A (11-20) slab of tantalum phosphide (TaP) (space group P-6m2, No. 187) (6.6 Å film) was studied in DFT (PBEsol) (remark: doubtful), where its density of states within about 0.2 eV of the Fermi level equals 0.533 states/eV per atom.

a RuCoGeSi(001) slab (space group P21, No. 4) (9.4 Å film) was studied in DFT-LDA, where its density of states within about 0.2 eV of the Fermi level equals 0.892 states/eV per atom, its spin polarisation near the Fermi level equals -14.03 % and its largest spin moment on one atom equals 0.378 μB.

Within DFT (PBE), ordered Zr0.5Ti0.5 (space group P-3m1, No. 164) is found to have a density of states within about 0.2 eV of the Fermi level of 1.029 states/eV per atom and a mean Fermi velocity of 2.522 10⁵ m/s.

ruthenium (Ru) was studied in DFT (PBE), where its density of states within about 0.2 eV of the Fermi level equals 0.838 states/eV per atom.

Within r2SCAN+rVV10, a (11-20) slab of chromium nitride (CrN) (space group P-6m2, No. 187) (8.0 Å film) is found to have a density of states within about 0.2 eV of the Fermi level of 0.292 states/eV per atom, a spin polarisation near the Fermi level of 58.56 % and a largest spin moment on one atom of 2.317 μB.

Cr2SbBr2I (space group Pmm2, No. 25) was studied in r2SCAN meta-GGA (remark: doubtful), where its density of states within about 0.2 eV of the Fermi level equals 0.370 states/eV per atom.

Within DFT (PBE), a NiAl2(001) slab (space group Immm, No. 71) (16.0 Å film) is found to have a density of states within about 0.2 eV of the Fermi level of 0.476 states/eV per atom.

a TaW2(001) slab (space group Fmmm, No. 69) (13.5 Å film) was studied in DFT (PBE), where its density of states within about 0.2 eV of the Fermi level equals 0.603 states/eV per atom.